DFT results

reduced-density amorphous InGaZnO4 (ρ = 5.53 g cm⁻³), O atom (bonded to 1 In, 1 Ga and 2 Zn; 2.70 Å from the defect) at an O vacancy holding one H (charge -1; as H on metal; the missing O was bonded to 2 In, 1 Ga and 1 Zn; nearest metals Zn at 1.6 Å, In at 2.0 Å, In at 2.7 Å, Ga at 3.3 Å and Zn at 3.4 Å) by LAK on r2SCAN geometries (remark: such values missed their lab check; a learned potential made the glass; metals trap two of the electrons, and in HSE06 such forms are almost never as stable as charge +1; includes a lasting rearrangement of the glass) → electric quadrupole coupling constant C_Q of the O-17 nucleus -3.70 MHz
bare (111)-oriented rhodium surface, C atom (bonded to 3 H and Si; one of 2 alike) of intact adsorbed SiMe2(NMe2)2, θ = 1.01 nm⁻² by r2SCAN on r2SCAN+rVV10 geometries (remark: the hole is probably overscreened in this small cell) → Bader atomic charge q(C) in the core-hole final state, hole charge counted -1.45 e, Bader electron gain ΔN of the adsorbate in response to core ionization (overestimates the transferred charge) 0.46
W solute at the (10-13)[1-210] STGB in hcp Ru, sitting substitutionally on Ru positions, solute excess counted as 1.5 solute atoms per nm² by PBEsol + Landauer transport (remark: the same calculation in r2SCAN missed its lab check on pure metals' clean boundaries; may not be converged) → solute-induced increase in specific grain boundary resistance 0.035 fΩ m², AR 0.355 fΩ m², mean electron reflection probability 38.3 %, G/A (Landauer) 1.080 ×10¹⁵ S/m²
TaB (tantalum monoboride) in Cmcm, #63 by r2SCAN meta-GGA (remark: not checked against measurements) → ballistic conductance per unit area across the (001) plane 0.560 ×10¹⁵ S/m², ballistic conductance per unit area across the (100) plane 0.446 ×10¹⁵ S/m², ballistic conductance per unit area across the (010) plane 0.553 ×10¹⁵ S/m², ballistic conductance per unit area across the (110) plane 0.463 ×10¹⁵ S/m², ballistic conductance per unit area across the (101) plane 0.489 ×10¹⁵ S/m², ballistic conductance per unit area across the (011) plane 0.562 ×10¹⁵ S/m²